DFT results

Calculations on Co2VO3(PO4) (#8) with r²SCAN+U yield an effective density of states for holes at T = 300 K of 4.5e+20 cm⁻³, an energy separation to the next valence band of the same spin of 0.12 eV and a separation of the valence-band edges of the two spin channels of 0.09 eV.

Calculations on RbTl2NpF8 (#119) with r2SCAN yield an effective density of states for holes at T = 300 K of 2.4e+20 cm⁻³, an energy separation to the next valence band of the same spin of 0.14 eV and a separation of the valence-band edges of the two spin channels of 0.66 eV.

With r2SCAN, we obtain for KCuHgF6 (#149) an effective density of states for holes at T = 300 K of 1.1e+21 cm⁻³, an energy separation to the next valence band of the same spin of 0.00 eV and a separation of the valence-band edges of the two spin channels of 0.07 eV.

With r²SCAN+U, we obtain for Ba2NiPuO6 (Fm-3m) an effective density of states for holes at T = 300 K of 5.5e+19 cm⁻³, an energy separation to the next valence band of the same spin of 1.01 eV and a separation of the valence-band edges of the two spin channels of 1.37 eV.